DFT results

crystal  space group  system  theory  remark  result
diamond cubic Si  Fd-3m  B on Si's site next to interstitial Si, charge 0, spin 1/2, about Cs symmetry, nucleus: Si with 4 Si at 2.34 to 2.35 Å, 3.48 Å from the atom with the most spin, mean of 2 alike  DD-PBE0 on HSE06 geometries  this charge is never the stable one  net spin on the atom (in its Voronoi cell) 0.032 electrons
hafnium(IV) oxide (HfO2)  Pca2_1  Hf vacancy defect, charge -3, spin 1/2, about C1 symmetry, nucleus: Hf with 7 O at 2.00 to 2.31 Å, 4.15 Å from the atom with the most spin  PBEsol on HSE06 geometries  this charge is never the stable one; the electron may be partly the host's own  net spin on the atom (in its Voronoi cell) 0.008 electrons
rutile SnO2  P42/mnm  Ga on Sn's site, charge +1, spin 1, about C2v symmetry, nucleus: Sn with 6 O at 2.01 to 2.19 Å, 2.19 Å from the atom with the most spin, mean of 2 alike  HSE06  -  net spin on the atom (in its Voronoi cell) -0.006 electrons; net s spin on the atom (in its PAW sphere) -0.003 electrons; net p spin on the atom (in its PAW sphere) -0.006 electrons; net d spin on the atom (in its PAW sphere) -0.002 electrons; net f spin on the atom (in its PAW sphere) 0.001 electrons
zincblende SiGe  F-43m  vacancy–B complex (Vac_Si–B_Ge), an ordered alloy, charge -1, spin 1, about C3v symmetry, nucleus: Si with 4 Ge at 2.40 to 2.42 Å, 2.42 Å from the atom with the most spin, mean of 3 alike  r2SCAN on HSE06 geometries  the ground state is unsure  net spin on the atom (in its Voronoi cell) 0.027 electrons
4H-carborundum  -  F–F complex (F_i–F_C), 4H polytype, charge +1, spin 1/2, on the quasi-cubic site of C, about C1 symmetry, nucleus: Si with 1 F at 1.76 Å and 3 C at 1.83 to 1.85 Å, 3.64 Å from the atom with the most spin  r2SCAN on HSE06 geometries  probably depends on the cell's size  net spin on the atom (in its Voronoi cell) 0.086 electrons
alpha-quartz SiO2  P3221  Al on Si's site next to interstitial F, charge -1, spin 1/2, about C1 symmetry, nucleus: F with 1 Si at 1.75 Å and 1 O at 1.99 Å, part of the defect, 1.99 Å from the atom with the most spin  PBEsol on HSE06 geometries  -  net spin on the atom (in its Voronoi cell) 0.277 electrons
zinc monoxide (ZnO)  -  Au substitutional on Zn, charge 0, spin 1/2, about Cs symmetry, nucleus: Au with 3 O at 2.04 to 2.25 Å, part of the defect and with the most spin  r2SCAN on HSE06 geometries  -  net spin on the atom (in its Voronoi cell) 0.412 electrons
rutile (titanium(IV) oxide)  -  vacancy–Al complex (Vac_O–Al_Ti), charge 0, spin 1/2, about C1 symmetry, nucleus: Ti with 6 O at 1.91 to 2.01 Å, 3.54 Å from the atom with the most spin  PBEsol on HSE06 geometries  -  net spin on the atom (in its Voronoi cell) 0.038 electrons
β-trisilicon tetranitride  -  Fe interstitial, charge -2, spin 1, about Cs symmetry, nucleus: Si with 4 N at 1.79 to 1.89 Å and 1 Fe at 2.29 Å, 2.29 Å from the atom with the most spin, mean of 2 alike  r2SCAN on HSE06 geometries  -  net spin on the atom (in its Voronoi cell) -0.087 electrons
hafnium(IV) silicate (HfSiO4)  I4_1/amd  N substitutional on O, charge +2, spin 1/2, about C1 symmetry, nucleus: Hf with 7 O at 2.01 to 2.46 Å and 1 N at 2.19 Å, 2.19 Å from the atom with the most spin  DD-PBE0 on HSE06 geometries  a lower, rearranged state exists  net spin on the atom (in its Voronoi cell) -0.007 electrons
gallium monoarsenide (GaAs)  -  Ga antisite on the As site, charge +1, spin 3/2, about Td symmetry, nucleus: Ga with 4 As at 2.45 to 2.47 Å, 6.21 Å from the atom with the most spin, mean of 12 alike  PBEsol on HSE06 geometries  the ground state is unsure  net spin on the atom (in its Voronoi cell) 0.020 electrons
wurtzite AlN  P63mc  vacancy of N, charge +2, spin 1/2, about C3v symmetry, nucleus: Al with 4 N at 1.87 to 1.92 Å, 2.97 Å from the atom with the most spin, mean of 6 alike  r2SCAN on HSE06 geometries  -  net spin on the atom (in its Voronoi cell) 0.003 electrons